According to r2SCAN+rVV10, monoclinic (P21/c) ZrO2 with Sr on 3.12% of the cation sites and compensating vacancies on 1.56% of the O sites (clamped to the polar phase's (001) plane at -3% biaxial strain, in its own lowest orientation, one quasi-random Zr31SrO63 cell) has an ECN of Sr of 5.5, an average bond length of Sr of 2.387 Å, an ECN of Zr of 6.5, an average bond length of Zr of 2.112 Å, an ECN of O of 3.3 and an average bond length of O of 2.113 Å.